Simulation summary

compound  case  theory  remark  reaction energy relative to the bare film per O replaced by 2 F, consuming HF and releasing H₂O (negative if favorable) [eV]
substrate-free Hf₀.₅Zr₀.₅O₂ film with a thickness of 6 cation layers, cut parallel to the (010) plane of the polar Pca21 crystal  polar axis [001], Hf planes alternating with Zr planes, O → 2 F substitution at a coverage of 2 per 27 Å² on each surface  LDA on r2SCAN+rVV10 geometries  not checked against measurements; the bare film is only metastable; it may have no barrier to the lower form; only metastable  -2.609